When a neutral C atom on Si's site in otherwise bare Si(001)-2×1 surface with a full top layer of As atoms (surface supercell of 2.36 nm²) is calculated with r²SCAN+rVV10, the mean length of the C atom's bonds to the host (in the second atomic layer) is 2.04 Å, the mean length of the C atom's bonds to the host (in the third atomic layer (between the dimer rows)) is 2.03 Å, the mean length of the C atom's bonds to the host (in the third atomic layer (under a dimer row)) is 1.96 Å, the mean length of the C atom's bonds to the host (in the fourth atomic layer (between the dimer rows)) is 2.02 Å, the mean length of the C atom's bonds to the host (in the fourth atomic layer (under a dimer row)) is 1.98 Å and the mean length of the C atom's bonds to the host (in the sixth atomic layer) is 2.01 Å. We ran r²SCAN+rVV10 on a neutral C atom on N's site in clean AlN(112̄0) slab (simulation cell of area 1.07 nm²) and found that its mean length of the C atom's bonds to the host (in the top atomic layer) is 1.93 Å, its mean length of the C atom's bonds to the host (in the second atomic layer) is 1.96 Å, its mean length of the C atom's bonds to the host (in the third atomic layer) is 1.96 Å, its mean length of the C atom's bonds to the host (in the fourth atomic layer) is 1.96 Å and its mean length of the C atom's bonds to the host (in the fifth atomic layer) is 1.96 Å. We ran r²SCAN+rVV10 on a neutral C atom on Si's site in H-terminated Si(001)-(2×1) under +3.0% in-plane strain (surface supercell of 2.51 nm²) and found that its mean length of the C atom's bonds to the host (in the top atomic layer) is 1.99 Å, its mean length of the C atom's bonds to the host (in the second atomic layer) is 2.00 Å, its mean length of the C atom's bonds to the host (in the third atomic layer (between the dimer rows)) is 2.06 Å, its mean length of the C atom's bonds to the host (in the third atomic layer (under a dimer row)) is 2.00 Å, its mean length of the C atom's bonds to the host (in the fourth atomic layer (between the dimer rows)) is 2.05 Å and its mean length of the C atom's bonds to the host (in the fourth atomic layer (under a dimer row)) is 2.01 Å. We ran r²SCAN+rVV10 on a neutral C atom on N's site in clean GaN(11-20) (1.14 nm² cell) and found that its mean length of the C atom's bonds to the host (in the top atomic layer) is 1.93 Å, its mean length of the C atom's bonds to the host (in the second atomic layer) is 1.96 Å, its mean length of the C atom's bonds to the host (in the third atomic layer) is 1.98 Å, its mean length of the C atom's bonds to the host (in the fourth atomic layer) is 1.97 Å and its mean length of the C atom's bonds to the host (in the fifth atomic layer) is 1.97 Å.